Calculated properties

InGaTe2, two-dimensional crystal, double layer, interlayer rotation 180°, Te–Te eclipsed across the interface; PBE+D3(BJ); lattice parameter a 4.174 Å; mean NN distance 2.690 Å; distance between the outermost atomic planes 14.72 Å; center-to-center interlayer distance 9.387 Å
CrSiMo2N4 (P-3m1), 2 + 2 superlattice; SevenNet-0 (machine-learned potential); atomic volume 9.4 A^3/atom
In2AlGaSb4 (R3m), superlattice with 2/2 periodicity; PBE+D3(BJ); atomic volume 32.2 A^3/atom
WSiGe (P4/mmm), superlattice with 1/1 periodicity; DFT-PBEsol; formation energy -0.21 eV per atom
Ta3Nb3Sb2 (R-3), 2 + 2 superlattice; DFT (r2SCAN); electronic density of states near the Fermi level (within about 0.4 eV) 0.464 states/eV per atom
HfZrCl8 (P-1), 2 + 2 superlattice; vdW-DF-cx (remark: doubtful); CBM effective mass 4.16 m₀
HfTiZr2N4 (P-6m2), superlattice with 1/1 periodicity; PET-OMAD-S (machine-learned potential); incompressibility 243 GPa
TaS2, sheet, two layers, turned 180°, S over S; PBE+D3(BJ); electronic density of states near the Fermi level (within about 0.2 eV) 0.748 states/eV per atom; interlayer binding energy of the bilayer 0.365 J m⁻²